First-principles data

BEEF-vdW predicts that the (101) surface of MgMn2Rh3 (P4/mmm) (11.4 Å film) has an average DOS within approximately ±0.2 eV of the Fermi level of 0.925 states/eV per atom, a DOS spin polarization near EF of 47.79 % and a maximum local spin moment of 3.978 μB.